First-principles data

1. reaction of H$_3$O⁺(aq) with the low-k SiOCH model cluster Si(CH$_3$)$_2$(OH)-OSi(OH)$_3$ that hydrolyzes the Si–O bond, 3 further explicit waters, etchant at 1 mol/L, associative path: ωB97M-V/C-PCM//B3LYP-D4 (remark: this method missed its lab check; in ωB97M-V/SMD it lies below a neighboring minimum, so is no barrier from that side; probably too high, as the hydronium must stay beside the bond) ΔG at 25 °C from the separated reactants to the first transition state (Si–O bond formation with hydrogen transfer) 83.3 kJ/mol
2. amorphous In-Ga-Zn-O (In:Ga:Zn = 3:1:1), O atom (bonded to 3 In and 1 Ga; 3.93 Å from the defect) at an O vacancy holding one H (charge -1; as H on metal; the missing O was bonded to 2 In and 2 Zn; nearest metals Ga at 1.6 Å, In at 1.6 Å, Zn at 2.1 Å, Ga at 3.2 Å and Zn at 3.4 Å): DFT (r2SCAN) (remark: such values missed their lab check; a learned potential made the glass; it may ionize in a larger cell; metals trap two of the electrons, and in HSE06 such forms are almost never as stable as charge +1) ¹⁷O C_Q 1.63 MHz, electric field gradient asymmetry parameter 0.28
3. Co(C$_2$H$_4$)Cl* dissociation into CoCl* and C$_2$H$_4$* on Co(0001): RPBE//rev-vdW-DF2 (remark: this method puts whole depositions too far uphill) energy change of the surface reaction, each species adsorbed on its own -0.08 eV
4. low-density non-crystalline InGaZnO$_4$ (mass density 5.53 g/cm³), In atom (with a share of the trapped electrons; neighbours O at 2.14, 2.23 and 2.25 Å; nearest metal Zn at 2.67 Å; 2.87 Å from the defect) at an O vacancy holding one H (charge -1; as H on metal; the missing O was bonded to 1 In, 1 Ga and 1 Zn; nearest metals Zn at 1.8 Å, In at 2.4 Å, Ga at 2.8 Å, In at 2.9 Å and Zn at 3.0 Å): HSE06 ΔSCF on r²SCAN geometries (remark: not checked against measurements; a learned potential made the glass; metals trap two of the electrons, and in HSE06 such forms are almost never as stable as charge +1; includes a lasting rearrangement of the glass; without the cell's charged background, about 0.2 eV higher per unit of positive charge) E$_B$(In 3d) − ⟨E$_B$(In 3d, defect-free film)⟩ -0.60 eV
5. hydrogenated amorphous silicon carbide (a-SiC:H, 42 at.% H, Si$_{40}$C$_{44}$H$_{60}$ cell), reaction Si-CH3 + H2 → Si-H + CH4 of one molecule with one Si-CH3 bond, at one 1.88 Å bond picked for a low transition state and for a low product, with the attacked Si bonded to 2 C and 2 Si, and the leaving C to 3 H and 1 Si at angles of 108°, 109° and 114° to the bond: r²SCAN on r²SCAN+rVV10 geometries (remark: barely checked against measurements; the glass is a bond-switching model; other bonds change too; probably about 0.2 eV too low, to judge by coupled cluster on molecules) barrier height ΔE‡ relative to the infinitely separated molecule and glass 2.68 eV, activation energy relative to the molecule's lowest-energy state next to the bond 2.06 eV
6. the gas-phase abstraction MoCl4 + H → MoCl3 + HCl: transition-state theory with Eckart tunneling on ωB97M-V//ωB97X-D3(BJ) (remark: not checked against measurements; overstated, as the saddle lies below the reactants) log10 of the fraction of collisions leading to reaction at 100 °C (high-pressure limit) -1.2, log10 of the fraction of collisions leading to reaction at 200 °C (high-pressure limit) -1.4, log10 of the fraction of collisions leading to reaction at 300 °C (high-pressure limit) -1.5, log10 of the fraction of collisions leading to reaction at 400 °C (high-pressure limit) -1.5
7. the gas-phase dissociative electron attachment e⁻ + HfI2 → HfI + I⁻: B2GP-PLYP-D3(BJ)//ωB97X-D3(BJ) (remark: not checked against measurements; spin-contaminated) 0 K thermochemical threshold energy 1.02 eV
8. gaseous Ir(acac)(CO), name: (acetylacetonato)(carbonyl)iridium: r²SCAN-D4//ωB97X-D3(BJ) (remark: not checked against measurements) IE_v 7.55 eV, adiabatic ionisation potential (AIP) 7.49 eV, vertical EA 1.31 eV, electron affinity E(optimized neutral) − E(optimized anion) 1.68 eV
9. Mo(110) (clean surface), surface Mo atom (bonded to 10 Mo, and to N and Ta of the adsorbate; 0.2 Å above the adsorbate-free surface's top heavy atom) beside the adsorbed product of the step Ta(NMe2)5 → Ta(NMe2)4* + NMe2*, coverage 0.89 per nm²: PBEsol ΔSCF on r²SCAN+rVV10 geometries (remark: its lab check passed, but had no case like this; the product may have lower forms) Mo 3d5/2 binding energy (referenced to the Fermi level, calibrated to one measured line) 227.74 eV, ΔBE(Mo 3d5/2) vs. the substrate peak -0.16 eV
10. gas-phase dissociative electron attachment e⁻ + SeCl(NHMe) → Se(NHMe) + Cl⁻: r²SCAN-D4//ωB97X-D3(BJ) (remark: not checked against measurements) 0 K thermochemical threshold energy -0.97 eV
11. α-quartz SiO2 in P3221, Al on Si's site next to F on O's site, charge +1, spin 1/2, about C1 symmetry, nucleus: F with 1 Si at 1.68 Å and 1 Al at 1.81 Å, part of the defect, 2.77 Å from the atom with the most spin: hybrid DFT (HSE06) (remark: HSE06, which gave the structure, may spread the hole too far) N↑ − N↓ in the atom's Voronoi cell -0.002 electrons
12. diamond cubic Si, N$_{\mathrm{i}}$-C$_{\mathrm{Si}}$ associate, in its lowest form at each charge: DD-r²SCAN (−/0) thermodynamic transition level above the valence band edge 0.91 eV, d(E$_T$ − E$_V$)/dp, 0/-1 level 34 meV/GPa, pressure coefficient of E$_C$ − ε(0/-1) -51 meV/GPa